{"compound": "NbWGe2Si2", "space_group": "C2/m, monoclinic", "method": "PET-MAD-S 1.6 (machine-learned potential)", "enthalpy of formation [eV per atom]": -0.21}